First-principles data

Q: What does PBEsol give for BiSbS3 (space group R3m) (at 8 GPa)?
A: The density of states within about 0.2 eV of the Fermi level is 0.231 states/eV per atom.